First-principles data

Formula & System & Theory & Remark & Impurity segregation energy at the most favourable site with respect to a substitutional lattice site in bulk MoSi$_{2}$ (negative = exothermic) [eV] \\
\hline
S substituting for Mo at the (114)[1-10] symmetric tilt grain boundary in C11b MoSi2 & one solute atom per 0.81 nm² & DFT (r2SCAN) & not checked against measurements; the solute relaxes over 1 Å off that site & -2.36 \\
Si substituting for Mo at the coincidence interface of tetragonal MoSi2(110) with β-Si3N4(0001) & 1 antisite/0.53 nm², 3:1 surface-cell match, twist angle 29.9°, strain in Si$_{3}$N$_{4}$ of 3.1% and 2.8% & RPBE & not checked against measurements; an idealized interface, with no sites tried inside the Si3N4; the two sides sheared, so it depends on the coverage & -4.22 \\
Si-site S at the commensurate tetragonal MoSi$_{2}$(110)/TiN(111) heterointerface, Ti-terminated on the TiN side & one solute per 0.71 nm² of interface, lattice-matched at 4:9 surface cells with a 0.1° twist, mismatch strain of 0.9% and 0.6% taken up by TiN & DFT (PBEsol) & not checked against measurements; an idealized interface, with no sites tried inside the TiN & -1.30 \\
Cl substituting for Si at the metastable form of the coincidence interface of tetragonal MoSi2(110) with O-terminated α-quartz SiO2(0001) & one solute per 1.59 nm² of interface, lattice-matched at 9:7 surface cells with a 19° twist, mismatch strain of 4.4% and 4% taken up by SiO$_{2}$ & RPBE & not checked against measurements; an idealized interface, with no sites tried inside the SiO2; the partner has distorted; the clean interface may be only metastable; the solute relaxes over 1 Å off that site & -3.98 \\